DFT results

substitutional defect P_S in an unsupported 2H-MoS2 sheet one monolayer thick was studied in rev-vdW-DF2, where its favored charge state with the Fermi energy at the gap centre equals -1 e.

Within rev-vdW-DF2, an adatom of H on free-standing monolayer WS2 (2H) under 2% biaxial compression is found to have a favored charge state with the Fermi energy at the gap centre of 0.00 e.